Calculated properties

1. monoclinic HfO2 in P21/c, Si on Hf's site next to W on Hf's site, charge 0, spin 1, about C1 symmetry, nucleus: O with 1 Si at 1.70 Å, 1 W at 2.36 Å and 2 Hf at 2.42 to 2.77 Å, 2.36 Å from the atom with the most spin: HSE06 ¹⁷O A-tensor eigenvalue of smallest magnitude -10.2 MHz, principal component of A(¹⁷O) with the second-largest magnitude -11.2 MHz, ¹⁷O principal hyperfine coupling constant (largest in magnitude) -15.6 MHz, core-polarization contribution to the ¹⁷O isotropic hyperfine coupling constant 0.58 MHz